DFT results

compound  symmetry  system  method  remark  result  experimental value
CSi2N4  P2_1/m  -  GFN1-xTB (tight binding)  -  electron effective mass m* 0.86 m₀  -
SnC3O8  Cmmm  -  PBE  doubtful: the gap is so narrow that the bands may be inverted  electron effective mass m* 0.45 m₀  -
NiMnSb  I-4m2  -  vdW-DF-cx  not the ground state; doubtful: it includes the strain energy of another functional's geometry  formation energy from the elements 0.0 eV atom⁻¹  -
Cd2KRbF6  Fm-3m  -  PBE  -  electron effective mass m* 0.44 m₀  -
AuAl2  I4/mcm  at the lattice parameters of Al2Cu  LDA  -  average DOS within approximately ±0.4 eV of the Fermi level 0.276 states/eV per atom  -
ZnSiN2  P3m1  (0001) in-plane biaxial strain of +1.5%, no out-of-plane cell relaxation  HSE06@PBE  -  computed direct band gap 2.063 eV  -
beta-MoHg2O4  -  +2.4% strain along [001], no Poisson relaxation  rev-vdW-DF2  doubtful  electron effective mass m* 1.02 m₀  -
Hf2InLiO6  R3  under uniaxial strain of +1% in the [0001] direction  WC  -  V/N 12 Å3/atom  -
GaN  -  sheet  r2SCAN  -  ionization potential (IP) 5.6 eV  -
ScIn3O6  R3  -  SCAN  -  computed direct band gap 2.614 eV  -
ordered Sn1.5Ge0.5C  I-4m2  -  LDA  -  Debye temperature (elastic) 385.6 K  -
SD-Li2PNO2  -  +3% isotropic strain within the (010) plane  PBEsol  -  electron effective mass m* 0.58 m₀  -
GaInAsSb  Pmm2  -  PBE  -  V/N 30 Å3/atom  -
InAu  R-3m  -  rSCAN  -  computed electronic band gap 0.0 eV  InAu (phase not stated): band gap = 0 eV (a metal, no gap)
demicheleite-(Cl) (BiSCl)  -  +1% isotropic strain within the (001) plane  LDA  -  electron effective mass m* 0.38 m₀  -
Hf3Ni2Si3  Cmcm  +1.6% biaxial strain in the (010) plane, other dimensions held  PBEsol  -  average DOS within approximately ±0.4 eV of the Fermi level 0.536 states/eV per atom; elastic strain energy 9.298 meV per atom; mean in-plane stress σ∥ (positive = tensile) 6.123 GPa  -
t-NbLaO4  -  (001) in-plane biaxial strain of +1.5%, no out-of-plane cell relaxation  PBE  -  elastic strain energy 5.516 meV per atom; mean in-plane stress σ∥ (positive = tensile) 3.924 GPa  -
YLa3O6  Pm  -  BLYP  -  hole eff. mass (directional harmonic avg.) 2.622 m₀  -
PdPtMn2  Pmmm  -  SevenNet-0 (machine-learned potential)  not the ground state  lowest Γ-point phonon frequency excluding acoustic modes (imaginary reported as negative) 96.98 cm⁻¹  -
NiMgO2  P-3m1  -  revPBE  doubtful: it includes the strain energy of another functional's geometry  formation energy from the elements -1.5 eV atom⁻¹  -
Pd3Pt5Si8  Pm  under uniaxial strain of -1% in the [001] direction  PET-OMAD-S (machine-learned potential)  -  elastic strain energy 0.798 meV per atom; σ (uniaxial, tension positive) -1.709 GPa  -
Mo2CeCSi2  P4/mmm  +1.5% isotropic strain within the (110) plane  PBEsol  -  V/N 16 Å3/atom  -
AgAuB2C2  P-3m1  -1% biaxial strain in the (0001) plane  r2SCAN+rVV10  -  average DOS within approximately ±0.2 eV of the Fermi level 0.219 states/eV per atom  -
MgSe  P6_3mc  -  PBE  -  calculated density 3.187 g/cm^3; average nearest-neighbour interatomic distance 2.594 Å; unit-cell edge length a 4.246 Å; lattice parameter c 13.79 Å; avg. NN distance at the Se site (4 neighbors) 2.595 Å  MgSe (cubic): density = 4.2 g/cm³